Simulation summary

At the HSE06 on r²SCAN geometries level, an O atom (bonded to 1 In and 2 Ga at 1.83 to 2.07 Å) in amorphous In-Ga oxide (In:Ga = 1:2) (defect-free, quenched sample 4) (remark: such values missed their lab check; a learned potential made the glass) shows an electric quadrupole coupling constant C_Q of the O-17 nucleus of 5.60 MHz.